Computed values

Task: estimate the DFT-r2SCAN result for a Zn atom (bonded to 4 O; 1.72 Å from the defect) at an O vacancy (charge 0; the missing O was bonded to 1 In, 1 Ga and 2 Zn; nearest metals Zn at 1.4 Å, Zn at 1.7 Å, In at 2.3 Å, Ga at 2.7 Å and Ga at 3.1 Å) in amorphous InGaZnO4 generated with a cooling rate of 3 K/ps (remark: not checked against measurements; a learned potential made the glass; includes a lasting rearrangement of the glass; with the core hole its sign may differ).
Answer: ΔEB(Zn 1s, initial state) with respect to the pristine-film Zn average 0.52 eV and defect-induced initial-state shift in the Zn 1s binding energy of the same atom 0.54 eV

Task: estimate the HSE06 on r2SCAN geometries result for a Zn atom (bonded to 4 O; to 5 O without the defect; 2.21 Å from the defect) at an O vacancy (charge +2; the missing O was bonded to 1 In and 3 Zn; nearest metals Zn at 2.2 Å, Zn at 2.6 Å, In at 2.7 Å, Zn at 2.7 Å and Zn at 3.3 Å) in amorphous mixed oxide of indium, gallium and zinc in the atomic proportions 3:1:1 (remark: such values missed their lab check; a learned potential made the glass).
Answer: ⁶⁷Zn quadrupolar coupling constant C_Q 32.2 MHz

Task: estimate the transition-state theory on optB88-vdW//r2SCAN+rVV10 result for HCOOH adsorbed on a-Si3N4 slab terminated by NH2 (4.3 nm⁻²) and NH (4.3 nm⁻²) (1.16 nm² surface unit cell) (remark: not checked against measurements; one patch of a glass that a learned potential made; the slab has a lower form).
Answer: Arrhenius desorption activation energy of the intact molecule at 250 °C 0.95 eV, log10 of the molecular desorption rate constant in s⁻¹ at 150 °C 6.2, log10 of the molecular desorption rate constant in s⁻¹ at 250 °C 8.4, log10 of the molecular desorption rate constant in s⁻¹ at 350 °C 9.8 and log10 of the molecular desorption rate constant in s⁻¹ at 450 °C 10.9

Task: estimate the DFT-HSE06 result for substitutional copper on the gallium site in CuAu-type InGaAs2 (ordered alloy, ground-state structure in each charge state) (remark: not checked against measurements).
Answer: (-1/-2) charge transition level above the VBM at -1.5% hydrostatic volume change 0.476 eV, (-1/-2) charge transition level above the VBM at +1.5% hydrostatic volume change 0.459 eV, Fermi level above EV at which the stable charge state changes between -1 and -2, with -2% biaxial strain in the (001) plane 0.294 eV, transition level above the valence band top at -1% strain under uniaxial stress along [100] of the tetragonal cell, -1/-2 0.389 eV and transition level above the valence band top at +1% strain under uniaxial stress along [100] of the tetragonal cell, -1/-2 0.468 eV